Relaxed structures from a DFT study of these cases:
- HfCl4 adsorbed on a full inhibitor layer of p-toluidine (bound by toluidine → C7H8N* + ½ H2; 4.0 per nm²) on bare Cu(111)
- the reaction [C7H8N]* + HfCl4 → Cl* + [C7H8N]HfCl3 at a full inhibitor layer of p-toluidine (bound by toluidine → C7H8N* + ½ H2; 4.0 per nm²) on bare Cu(111)
- the reaction HfCl4 → HfCl3* + Cl* at a full inhibitor layer of p-toluidine (bound by toluidine → C7H8N* + ½ H2; 4.0 per nm²) on bare Cu(111)
- HfCl4 adsorbed on a full inhibitor layer of p-toluidine (bound by toluidine → C7H8N* + ½ H2; 4.0 per nm²), less one molecule per cell, on bare Cu(111)
- the reaction [C7H8N]* + HfCl4 → Cl* + [C7H8N]HfCl3 at a full inhibitor layer of p-toluidine (bound by toluidine → C7H8N* + ½ H2; 4.0 per nm²), less one molecule per cell, on bare Cu(111)
- the reaction HfCl4 → HfCl4* (between the inhibitors) at a full inhibitor layer of p-toluidine (bound by toluidine → C7H8N* + ½ H2; 4.0 per nm²), less one molecule per cell, on bare Cu(111)

They can include metastable forms and reference structures, such as a clean host or a free molecule. Learned potentials proposed many of the starting structures, and made any amorphous part.

A slab (C35Cl4Cu108H40HfN5), relaxed in r2SCAN+rVV10 with the first 54 atoms held:
193
Lattice="13.0813 0 0 -6.5407 11.3288 0 0 0 27.5" pbc="T T F"
Cu 2.907 0 6
Cu 7.267 0 6
Cu 11.628 0 6
Cu 0.727 1.259 6
Cu 5.087 1.259 6
Cu 9.448 1.259 6
Cu -1.454 2.518 6
Cu 2.907 2.518 6
Cu 7.267 2.518 6
Cu 0.727 3.776 6
Cu 5.087 3.776 6
Cu 9.448 3.776 6
Cu -1.454 5.035 6
Cu 2.907 5.035 6
Cu 7.267 5.035 6
Cu -3.634 6.294 6
Cu 0.727 6.294 6
Cu 5.087 6.294 6
Cu -1.454 7.553 6
Cu 2.907 7.553 6
Cu 7.267 7.553 6
Cu -3.634 8.811 6
Cu 0.727 8.811 6
Cu 5.087 8.811 6
Cu -5.814 10.07 6
Cu -1.453 10.07 6
Cu 2.907 10.07 6
Cu 1.454 0 8.055
Cu 5.814 0 8.055
Cu 10.174 0 8.055
Cu -0.727 1.259 8.055
Cu 3.634 1.259 8.055
Cu 7.994 1.259 8.055
Cu 1.454 2.518 8.055
Cu 5.814 2.518 8.055
Cu 10.174 2.518 8.055
Cu -0.727 3.776 8.055
Cu 3.634 3.776 8.055
Cu 7.994 3.776 8.055
Cu -2.907 5.035 8.055
Cu 1.454 5.035 8.055
Cu 5.814 5.035 8.055
Cu -0.727 6.294 8.055
Cu 3.634 6.294 8.055
Cu 7.994 6.294 8.055
Cu -2.907 7.553 8.055
Cu 1.454 7.553 8.055
Cu 5.814 7.553 8.055
Cu -5.087 8.811 8.055
Cu -0.727 8.811 8.055
Cu 3.634 8.811 8.055
Cu -2.907 10.07 8.055
Cu 1.454 10.07 8.055
Cu 5.814 10.07 8.055
Cu 4.348 10.048 10.046
Cu 4.357 0 10.107
Cu 8.709 -0.001 10.091
Cu 6.51 1.236 10.107
Cu 10.901 1.247 10.065
Cu 2.152 1.253 10.102
Cu 0.016 2.481 10.121
Cu 8.716 2.493 10.083
Cu -2.176 3.777 10.086
Cu 2.166 3.754 10.065
Cu 6.509 3.77 10.105
Cu 4.363 5.016 10.098
Cu 8.705 5.019 10.073
Cu -2.181 6.265 10.08
Cu 2.15 6.286 10.093
Cu 6.525 6.298 10.146
Cu -0.006 7.547 10.095
Cu 4.358 7.495 10.1
Cu 8.694 7.539 10.095
Cu -2.182 8.843 10.092
Cu 2.145 8.797 10.096
Cu 6.543 8.806 10.1
Cu -4.392 10.048 10.097
Cu 4.381 2.499 10.167
Cu -0.005 5.048 10.161
Cu -0.01 10.042 10.159
Cu -6.513 11.303 10.181
Cu 2.831 5.016 12.02
Cu -1.529 7.557 12.021
Cu 5.011 8.79 12.025
Cu -3.733 11.316 12.048
Cu 7.322 0.004 12.119
Cu 9.457 1.254 12.134
Cu 2.868 2.473 12.088
Cu 7.25 2.511 12.079
Cu 11.631 2.505 12.058
Cu 9.424 3.757 12.063
Cu 7.301 4.998 12.1
Cu 9.426 6.28 12.077
Cu 2.923 7.536 12.091
Cu -3.626 8.798 12.08
Cu 2.894 10.058 12.074
Cu 5.04 11.262 12.052
Cu 0.699 3.75 12.153
Cu 5.017 3.767 12.238
Cu -1.49 5.019 12.223
Cu 0.712 6.341 12.223
Cu 7.233 7.528 12.208
Cu -1.491 10.084 12.235
Cu 5.077 1.262 12.289
Cu 5.075 6.266 12.275
Cu 0.69 8.826 12.252
Cu 7.256 10.001 12.326
Cu 0.675 1.215 12.398
N 5.021 0.026 13.833
N 4.867 5.057 13.841
N 0.559 7.645 13.831
N 7.006 8.709 13.865
H 7.544 5.349 14.031
H 2.82 9.059 14.128
H 7.493 1.085 14.243
H 3.931 5.135 14.228
H -0.371 7.428 14.183
H 6.028 8.683 14.15
H -3.409 8.913 14.228
H -2.464 11.284 14.215
H 12.575 0.334 14.396
Cl 10.33 1.884 14.449
N 0.253 1.011 14.478
Cl 1.583 4.137 14.493
Cl -1.812 5.159 14.586
Hf -0.545 2.984 14.718
C 5.705 4.546 14.84
C 7.097 4.652 14.756
H 2.798 1.786 14.93
C 1.448 7.604 14.916
C 7.761 8.205 14.937
C 2.645 8.325 14.915
C -0.627 11.1 14.894
C 7.19 0.331 14.972
C -3.928 8.312 14.982
C 1.125 0.564 15.507
H 9 4.218 15.619
C 2.404 1.092 15.666
C 7.929 4.084 15.711
H 4.441 8.845 15.946
H -2.025 9.843 15.911
C -1.027 10.257 15.938
C 8.029 0.034 16.041
C 5.176 3.888 15.963
H 6.056 7.416 15.978
C 7.132 7.544 16.002
C -3.201 7.718 16.004
H -2.119 7.785 15.996
C 3.55 8.225 15.962
H 9.009 0.491 16.084
H 4.098 3.797 16.065
H 0.222 6.304 16.115
C 1.161 6.843 16.06
H 6.201 10.56 16.339
C -5.886 10.981 16.457
C 3.164 0.757 16.781
C 7.406 3.421 16.816
H 4.154 1.185 16.887
C 6.014 3.349 16.926
C 7.864 6.997 17.041
C -0.191 9.976 17.003
Cl -0.609 3.047 17.075
C 2.077 6.733 17.092
C -3.823 7.046 17.053
C 3.305 7.403 17.06
C 1.088 10.531 17.082
H 9.308 2.695 17.514
C -5.11 10.633 17.545
C -3.846 11.192 17.74
H 5.577 2.852 17.787
H -2.757 5.332 17.793
H 7.341 6.474 17.836
H -0.537 9.314 17.79
C 8.298 2.872 17.889
H 1.833 6.108 17.946
H 3.016 10.475 18.039
H 4.856 6.329 18.086
C -3.014 6.35 18.106
C 4.292 7.264 18.18
H 5.013 8.083 18.181
H 7.908 1.931 18.281
H -2.072 6.87 18.294
H -5.49 9.908 18.257
C 1.966 10.291 18.273
H 1.873 9.265 18.631
H 8.378 3.57 18.729
C -3.022 10.814 18.934
H -2.043 11.292 18.907
H -3.56 6.276 19.048
H -2.869 9.732 18.975
H 1.694 10.952 19.103
H 3.793 7.243 19.151
H -3.519 11.103 19.864

A slab (C35Cl4Cu108H40HfN5), relaxed in r2SCAN+rVV10 with the first 54 atoms held:
193
Lattice="13.0813 0 0 -6.5407 11.3288 0 0 0 27.5" pbc="T T F"
Cu 2.907 0 6
Cu 7.267 0 6
Cu 11.628 0 6
Cu 0.727 1.259 6
Cu 5.087 1.259 6
Cu 9.448 1.259 6
Cu -1.454 2.518 6
Cu 2.907 2.518 6
Cu 7.267 2.518 6
Cu 0.727 3.776 6
Cu 5.087 3.776 6
Cu 9.448 3.776 6
Cu -1.454 5.035 6
Cu 2.907 5.035 6
Cu 7.267 5.035 6
Cu -3.634 6.294 6
Cu 0.727 6.294 6
Cu 5.087 6.294 6
Cu -1.454 7.553 6
Cu 2.907 7.553 6
Cu 7.267 7.553 6
Cu -3.634 8.811 6
Cu 0.727 8.811 6
Cu 5.087 8.811 6
Cu -5.814 10.07 6
Cu -1.453 10.07 6
Cu 2.907 10.07 6
Cu 1.454 0 8.055
Cu 5.814 0 8.055
Cu 10.174 0 8.055
Cu -0.727 1.259 8.055
Cu 3.634 1.259 8.055
Cu 7.994 1.259 8.055
Cu 1.454 2.518 8.055
Cu 5.814 2.518 8.055
Cu 10.174 2.518 8.055
Cu -0.727 3.776 8.055
Cu 3.634 3.776 8.055
Cu 7.994 3.776 8.055
Cu -2.907 5.035 8.055
Cu 1.454 5.035 8.055
Cu 5.814 5.035 8.055
Cu -0.727 6.294 8.055
Cu 3.634 6.294 8.055
Cu 7.994 6.294 8.055
Cu -2.907 7.553 8.055
Cu 1.454 7.553 8.055
Cu 5.814 7.553 8.055
Cu -5.087 8.811 8.055
Cu -0.727 8.811 8.055
Cu 3.634 8.811 8.055
Cu -2.907 10.07 8.055
Cu 1.454 10.07 8.055
Cu 5.814 10.07 8.055
Cu -0.015 0.025 10.138
Cu 6.5 1.234 10.098
Cu 10.875 1.214 10.054
Cu 0.008 2.502 10.057
Cu 8.717 2.506 10.079
Cu 2.182 3.768 10.103
Cu 6.526 3.764 10.071
Cu 10.887 3.783 10.082
Cu 4.345 5.012 10.092
Cu 8.722 5.007 10.107
Cu -0.001 5.064 10.121
Cu -2.183 6.278 10.095
Cu 6.565 6.305 10.109
Cu 0.006 7.538 10.095
Cu 4.351 7.531 10.077
Cu 8.72 7.541 10.106
Cu -2.195 8.835 10.135
Cu 2.162 8.78 10.124
Cu 6.553 8.779 10.095
Cu -0.018 10.022 10.141
Cu -4.367 10.053 10.073
Cu 4.364 10.051 10.094
Cu -2.19 11.315 10.106
Cu 2.167 11.308 10.084
Cu 2.144 1.299 10.164
Cu 4.333 2.476 10.167
Cu 2.178 6.261 10.151
Cu 2.794 0.008 12.04
Cu 11.607 2.466 11.961
Cu 0.646 3.746 12.025
Cu -1.502 7.531 12.049
Cu 9.436 1.243 12.09
Cu 7.242 2.485 12.061
Cu 5.141 3.757 12.106
Cu 7.269 4.999 12.098
Cu 9.464 6.228 12.112
Cu 5.134 6.259 12.081
Cu 3.001 7.539 12.132
Cu 5.111 8.782 12.082
Cu 2.895 10.035 12.111
Cu 7.217 10.083 12.053
Cu 0.756 11.305 12.077
Cu 5.047 1.225 12.247
Cu 9.437 3.741 12.18
Cu -1.464 5.008 12.186
Cu 2.94 4.994 12.186
Cu 0.732 6.297 12.235
Cu -3.638 8.811 12.173
Cu 0.706 8.8 12.237
Cu 5.036 11.305 12.184
Cu 2.853 2.522 12.303
Cu 7.263 7.497 12.282
Cu -1.465 10.059 12.255
Cu 0.646 1.234 12.447
N -4.625 8.091 13.741
N 0.639 7.527 13.809
N -1.709 11.318 13.823
N 2.704 3.836 13.852
H 3.148 6.566 13.905
H 7.435 0.696 14.149
H 5.244 2.952 14.128
H 1.767 4.124 14.137
H -2.687 11.221 14.1
H -0.279 7.555 14.248
H -4.941 8.954 14.181
Cl 9.205 2.945 14.408
Cl 4.076 11.07 14.489
N 0.57 1.471 14.582
Hf 11.587 2.027 14.612
H 1.195 2.274 14.631
Cl -0.751 4.41 14.618
H 6.622 10.17 14.579
C 2.924 7.332 14.661
C -3.965 7.339 14.755
C 1.609 7.792 14.792
H 7.617 5.809 14.885
H -2.336 8.73 14.905
C 5.569 0.05 15.02
C 4.848 3.487 14.997
C 3.521 3.924 14.994
C 6.908 0.435 15.07
C 8.55 6.186 15.297
C -2.774 7.825 15.318
C -5.893 10.505 15.446
H 4.892 7.183 15.489
C 0.989 0.523 15.554
C 3.897 7.601 15.62
C 1.301 8.532 15.941
H 6.677 3.271 16.073
C 5.657 3.641 16.112
H 0.307 8.953 16.057
C 3.019 4.469 16.185
H 1.991 4.82 16.217
H -2.64 10.759 16.224
C -1.604 11.075 16.234
C 7.576 0.545 16.281
H 8.616 0.851 16.286
H 7.247 8.565 16.345
C 9.148 5.553 16.385
C -2.195 7.191 16.404
C 7.515 9.61 16.457
C 1.671 0.947 16.699
H 1.949 1.992 16.8
H 8.691 4.658 16.793
H -1.283 7.593 16.836
C 3.579 8.305 16.775
C 2.262 8.758 16.91
Cl 11.34 1.973 16.975
C -2.767 6.044 16.962
C 5.17 4.215 17.286
C 3.829 4.607 17.302
C -0.934 11.196 17.44
C 6.94 0.281 17.492
C -4.905 10.025 17.61
C 1.972 0.048 17.709
H 5.407 7.845 17.809
H 1.988 9.319 17.797
H 5.023 9.564 17.756
H -1.151 4.955 17.856
C 4.588 8.565 17.853
C -2.122 5.372 18.136
H 3.411 5.049 18.201
H 8.444 8.022 18.339
H -1.463 10.971 18.361
H 6.868 3.673 18.486
C 6.06 4.408 18.478
H 10.35 4.55 18.51
H 6.528 5.398 18.47
H 2.5 0.405 18.587
H 8.727 0.599 18.643
C -4.573 9.049 18.699
C 7.659 0.445 18.799
H 4.13 8.5 18.842
H -1.952 6.082 18.949
H -3.562 9.208 19.08
H 7.276 1.304 19.358
H 5.504 4.317 19.412
H 0.988 10.899 19.442
H -5.259 9.156 19.545

A slab (C28ClCu108H32N4), relaxed in r2SCAN+rVV10 with the first 54 atoms held:
173
Lattice="13.0813 0 0 -6.5407 11.3288 0 0 0 27.5" pbc="T T F"
Cu 2.907 0 6
Cu 7.267 0 6
Cu 11.628 0 6
Cu 0.727 1.259 6
Cu 5.087 1.259 6
Cu 9.448 1.259 6
Cu -1.454 2.518 6
Cu 2.907 2.518 6
Cu 7.267 2.518 6
Cu 0.727 3.776 6
Cu 5.087 3.776 6
Cu 9.448 3.776 6
Cu -1.454 5.035 6
Cu 2.907 5.035 6
Cu 7.267 5.035 6
Cu -3.634 6.294 6
Cu 0.727 6.294 6
Cu 5.087 6.294 6
Cu -1.454 7.553 6
Cu 2.907 7.553 6
Cu 7.267 7.553 6
Cu -3.634 8.811 6
Cu 0.727 8.811 6
Cu 5.087 8.811 6
Cu -5.814 10.07 6
Cu -1.453 10.07 6
Cu 2.907 10.07 6
Cu 1.454 0 8.055
Cu 5.814 0 8.055
Cu 10.174 0 8.055
Cu -0.727 1.259 8.055
Cu 3.634 1.259 8.055
Cu 7.994 1.259 8.055
Cu 1.454 2.518 8.055
Cu 5.814 2.518 8.055
Cu 10.174 2.518 8.055
Cu -0.727 3.776 8.055
Cu 3.634 3.776 8.055
Cu 7.994 3.776 8.055
Cu -2.907 5.035 8.055
Cu 1.454 5.035 8.055
Cu 5.814 5.035 8.055
Cu -0.727 6.294 8.055
Cu 3.634 6.294 8.055
Cu 7.994 6.294 8.055
Cu -2.907 7.553 8.055
Cu 1.454 7.553 8.055
Cu 5.814 7.553 8.055
Cu -5.087 8.811 8.055
Cu -0.727 8.811 8.055
Cu 3.634 8.811 8.055
Cu -2.907 10.07 8.055
Cu 1.454 10.07 8.055
Cu 5.814 10.07 8.055
Cu 8.717 0.008 10.096
Cu 6.513 1.237 10.102
Cu 2.17 1.256 10.059
Cu 10.902 1.251 10.095
Cu -0.028 2.499 10.102
Cu 8.718 2.503 10.098
Cu 2.172 3.752 10.06
Cu 6.509 3.785 10.117
Cu 10.893 3.752 10.101
Cu 0.003 5.04 10.111
Cu 4.358 5.023 10.097
Cu 8.709 4.997 10.115
Cu -2.19 6.279 10.059
Cu 2.159 6.286 10.095
Cu 0.001 7.543 10.1
Cu 4.36 7.504 10.102
Cu 8.691 7.533 10.097
Cu -2.177 8.837 10.095
Cu 2.148 8.798 10.099
Cu 6.541 8.802 10.108
Cu -4.389 10.046 10.09
Cu 4.348 10.06 10.06
Cu -2.178 11.322 10.102
Cu 6.55 11.284 10.133
Cu 4.375 2.497 10.166
Cu 6.528 6.298 10.168
Cu -0.009 10.031 10.164
Cu 2.815 0.006 12.027
Cu 2.814 4.991 12.043
Cu -1.518 7.547 12.035
Cu 5.008 8.796 12.043
Cu 0.705 1.237 12.129
Cu 9.443 1.219 12.14
Cu 2.834 2.492 12.111
Cu 7.232 2.518 12.062
Cu 0.701 3.754 12.118
Cu -1.469 5.043 12.093
Cu -3.626 6.282 12.091
Cu 2.908 7.533 12.093
Cu -3.617 8.8 12.065
Cu 2.903 10.048 12.084
Cu 0.769 11.31 12.098
Cu 5.08 11.278 12.094
Cu -1.411 2.503 12.173
Cu 5.001 3.769 12.212
Cu 9.446 3.777 12.174
Cu 7.313 5.017 12.161
Cu 0.687 6.264 12.215
Cu 7.237 7.572 12.213
Cu -1.481 10.106 12.246
Cu 5.061 1.271 12.268
Cu 5.048 6.285 12.257
Cu 0.697 8.802 12.284
Cu 7.255 10.06 12.331
N 4.797 5.068 13.799
N 0.629 7.533 13.807
N 4.922 0.085 13.861
N 7.127 8.781 13.883
H 7.544 0.719 13.975
Cl 10.228 2.374 14.043
H -3.277 9.166 13.979
H 7.305 5.89 14.092
H 3.967 0.07 14.213
H 3.874 5.04 14.23
H -0.281 7.321 14.21
H 6.177 8.761 14.247
H 2.66 9.121 14.488
C 5.739 4.54 14.691
C 7.068 4.987 14.664
C 1.626 7.266 14.774
C -3.695 8.565 14.795
C 7.155 0.189 14.853
C 8 8.428 14.917
C 2.667 8.169 15.011
C -0.755 11.257 14.951
H 0.8 5.368 15.356
C 8.024 4.462 15.528
H 9.035 4.858 15.493
C 1.595 6.087 15.535
H 4.394 3.144 15.626
C 5.407 3.536 15.614
H -1.755 8.182 15.607
C -2.824 8.048 15.744
H 9.081 0.145 15.768
C 1.486 11.249 15.896
C 3.634 7.904 15.974
C 7.527 7.857 16.108
H 6.459 7.736 16.24
H 4.397 8.653 16.168
C -1.229 10.82 16.197
H -2.292 10.653 16.331
C 6.365 3.033 16.479
C 7.69 3.486 16.459
C 2.564 5.835 16.493
C 3.608 6.735 16.734
H 9.585 2.569 16.893
C -3.296 7.431 16.9
H 2.512 4.918 17.072
C 8.399 7.379 17.073
C 1.025 10.739 17.108
H 6.088 2.246 17.174
C -0.355 10.562 17.242
H 5.47 5.847 17.346
C 8.712 2.96 17.423
H -2.184 5.772 17.702
C 4.653 6.441 17.77
C -2.35 6.836 17.9
H -1.375 7.326 17.86
H 8.299 2.159 18.036
H 7.989 6.92 17.968
H 9.066 3.752 18.09
H 2.917 10.93 18.107
H 5.083 7.36 18.173
H 2.204 9.324 18.214
H -0.757 10.206 18.187
C 1.973 10.395 18.217
H 4.236 5.867 18.598
H -2.736 6.92 18.918
H 1.553 10.639 19.196

A molecule (C7Cl3H8HfN), relaxed in r2SCAN+rVV10:
20
C7Cl3H8HfN
C 2.27 -1.77 1.965
C 1.406 -0.918 1.083
C 1.904 0.22 0.454
C 1.1 1.015 -0.351
C -0.242 0.689 -0.552
N -1.068 1.48 -1.363
C -0.751 -0.454 0.074
C 0.063 -1.237 0.873
H 1.962 -1.695 3.011
H 2.204 -2.824 1.687
H 3.315 -1.47 1.905
H 2.944 0.494 0.593
H 1.514 1.895 -0.83
H -0.559 2.273 -1.744
H -1.791 -0.736 -0.064
H -0.356 -2.119 1.346
Hf -2.99 1.336 -1.893
Cl -4.265 1.363 0.044
Cl -3.28 -0.698 -2.969
Cl -3.381 3.157 -3.268
